Computed values

## PbTeF₆ (#14)
DFT-r2SCAN results
EFG tensor eigenvalue Vzz for Pb: -14.8 ×10²¹ V/m²
Pb quadrupolar asymmetry parameter ηQ: 0.77
EFG tensor eigenvalue Vzz for Te: -37.3 ×10²¹ V/m²
Te quadrupolar asymmetry parameter ηQ: 0.06

## Ni₄GeB (#15)
DFT-r2SCAN results
enthalpy of formation: -0.2 eV atom⁻¹

## K₂PuI₄Cl₂ (#12)
r2SCAN+U results
EFG tensor eigenvalue Vzz for K: -1.12 ×10²¹ V/m²
K quadrupolar asymmetry parameter ηQ: 0.01
absolute value of the nuclear quadrupole coupling constant of potassium: 1.63 MHz
max. NQR freq. (K): 0.816 MHz
EFG tensor eigenvalue Vzz for I: 16.6 ×10²¹ V/m²
I quadrupolar asymmetry parameter ηQ: 0.54

## MnSiO₃ (manganese metasilicate) (#60)
r2SCAN+U results
c-axis electron effective mass: 0.45 m₀
electron effective mass along b: 0.47 m₀
effective mass of electrons along the crystallographic a axis: 0.47 m₀

## La2Pt3Al4Ge (P-4m2)
DFT-r2SCAN results
average Bader volume of La: 21.4 Å3
average Bader volume of Pt: 32.9 Å3
average Bader volume of Al: 7.9 Å3
average Bader volume of Ge: 24.2 Å3

## Li₂CoCr₂O₆ (#12)
r2SCAN+U results
ρλ figure of merit along the worst transport axis: 390 ×10⁻¹⁶ Ω m²
spin polarization of the current: 100 %

## Pr₂CBr (#194)
DFT-r2SCAN results
orbital-resolved DOS at EF for Pr 5d (eV⁻¹ per Pr atom): 0.73
orbital-resolved DOS at EF for C 2p (eV⁻¹ per C atom): 0.055
orbital-resolved DOS at EF for Br 4p (eV⁻¹ per Br atom): 0.025

## Nb9Mn2Ge8 (Pnma)
DFT-r2SCAN results
average Bader volume of Nb: 15.2 Å3
average Bader volume of Mn: 12.6 Å3
average Bader volume of Ge: 18.7 Å3

## Ti₂TaPt (#131)
DFT-r2SCAN results
absolute value of the nuclear quadrupole coupling constant of tantalum: 1447 MHz
max. NQR freq. (Ta): 310 MHz

## ScCuZn₃ (#11)
DFT-r2SCAN results
intensity reflection coefficient at 450 nm: 55 %
intensity reflection coefficient at 550 nm: 58 %
intensity reflection coefficient at 633 nm: 60 %
intensity reflection coefficient at 650 nm: 61 %

## Nb₆WIr (#38)
DFT-r2SCAN results
intensity reflection coefficient at 450 nm: 58 %
intensity reflection coefficient at 550 nm: 64 %
intensity reflection coefficient at 633 nm: 66 %
intensity reflection coefficient at 650 nm: 67 %

## TlNpTaO₆ (#74)
DFT-r2SCAN results
magnetic moment per atom: 0.0 μ_B/atom

## ScInS₂ (#166)
DFT-r2SCAN results
Pugh ratio (K/G): 1.78
longitudinal sound velocity: 4.74 km s⁻¹
sound velocity vT (shear mode): 2.68 km s⁻¹
Debye-averaged speed of sound: 2.99 km s⁻¹
characteristic Debye temperature Θ: 314 K
lower limit of lattice thermal conductivity: 0.70 W m⁻¹ K⁻¹

## ScGa₂AlS₆ (#15)
DFT-r2SCAN results
conduction-band density-of-states effective mass: 2.0 m₀
CB effective density of states at room temperature: 7.2e+19 cm⁻³
ΔE to next CB: 0.08 eV
effective mass (holes): 1.2 m₀
DOS effective mass m*_DOS (holes): 2.0 m₀
effective valence band density of states (300 K): 7.1e+19 cm⁻³

## W2MoTe2Se4 (P3m1)
r2SCAN+rVV10 results
energy above the convex hull: 66 meV/atom
E_coh per atom: 4.74 eV atom⁻¹
calculated density: 8.33 g cm⁻³
formation enthalpy with spin-orbit coupling: -0.426 eV atom⁻¹

## BaCrF5 (P212121)
r2SCAN+U results
average spin moment per Cr atom including induced moments: 3 Bohr magnetons

## Sc4AsP3 (Cmmm)
DFT-r2SCAN results
intensity reflection coefficient at 450 nm: 39 %
intensity reflection coefficient at 550 nm: 41 %
intensity reflection coefficient at 633 nm: 42 %
intensity reflection coefficient at 650 nm: 42 %

## V₂Si₂O₇ (#227)
r2SCAN+U results
EFG tensor eigenvalue Vzz for V: -11.8 ×10²¹ V/m²
V quadrupolar asymmetry parameter ηQ: 0.00
absolute value of the nuclear quadrupole coupling constant of vanadium: 14.8 MHz
max. NQR freq. (V): 3.17 MHz
EFG tensor eigenvalue Vzz for Si: 0.72 ×10²¹ V/m²
Si quadrupolar asymmetry parameter ηQ: 0.00

## Fe2Ni9Zn (P4/mmm)
DFT-r2SCAN results
unscreened plasma frequency: 5.61 eV
rms Fermi velocity ⟨v_F²⟩^(1/2): 5.33 ×10⁵ m/s
ρ0 × λ: 10.4 ×10⁻¹⁶ Ω m²
lowest Drude plasma frequency: 5.54 eV
Drude plasma energy (maximum over directions): 5.65 eV
resistivity scaling figure of merit ρλ for the best axis: 10.0 ×10⁻¹⁶ Ω m²

## Sr₃Rh₄As₄ (#47)
DFT-r2SCAN results
average Bader volume of Sr: 17.7 Å3
average Bader volume of Rh: 21.7 Å3
average Bader volume of As: 22.1 Å3

## Sr₂ErPaBi₄ (#10)
r2SCAN+rVV10 results
energy separation between the two highest valence bands: 0.01 eV

## KMg₂Cl₅ (#63)
DFT-r2SCAN results
enthalpy of formation: -2.2 eV atom⁻¹

## MgHgUI₆ (#149)
r2SCAN+rVV10 results
enthalpy of formation: -0.9 eV atom⁻¹

## Ni₁₂GaB₅ (#71)
DFT-r2SCAN results
ε′(633 nm): -6.4
optical dielectric constant (imaginary part, 633 nm): 22

## La3Mg2 (I4/mmm)
DFT-r2SCAN results
enthalpy of formation: -0.1 eV atom⁻¹

## Co2FeGa (Fm-3m)
DFT-r2SCAN results
color coordinate L*: 86
a* value: -10
yellowness (b*): 12
chroma C*: 15

## YTi₂Pt₉ (#123)
DFT-r2SCAN results
color coordinate L*: 83
a* value: -2
yellowness (b*): -1
chroma C*: 3

## Zn₆Ga₁₂Al (#148)
DFT-r2SCAN results
interband ε2 averaged over 800–2500 nm: 109

## PdN₂O₂ (#166)
r2SCAN+rVV10 results
N–N nearest-neighbor distance: 1.09 Å
Pd–O nearest-neighbor distance: 2.01 Å

## LaMgPd6 (P4/mmm)
DFT-r2SCAN results
imaginary part of the interband dielectric function at 0.5 eV: 22
imaginary part of the interband dielectric function at 0.75 eV: 26
imaginary part of the interband dielectric function at 1 eV: 22
imaginary part of the interband dielectric function at 1.25 eV: 20
imaginary part of the interband dielectric function at 1.5 eV: 22
imaginary part of the interband dielectric function at 2 eV: 17

## Ca₂Pd₅Bi (#107)
DFT-r2SCAN results
intensity reflection coefficient at 450 nm: 49 %
intensity reflection coefficient at 550 nm: 53 %
intensity reflection coefficient at 633 nm: 51 %
intensity reflection coefficient at 650 nm: 52 %

## Ba₂AuZn₃Ge₄ (#115)
DFT-r2SCAN results
orbital-resolved DOS at EF for Ba 5d (eV⁻¹ per Ba atom): 0.26
orbital-resolved DOS at EF for Au 5d (eV⁻¹ per Au atom): 0.15
orbital-resolved DOS at EF for Zn 3d (eV⁻¹ per Zn atom): 0.013
orbital-resolved DOS at EF for Ge 4s (eV⁻¹ per Ge atom): 0.029
orbital-resolved DOS at EF for Ge 4p (eV⁻¹ per Ge atom): 0.47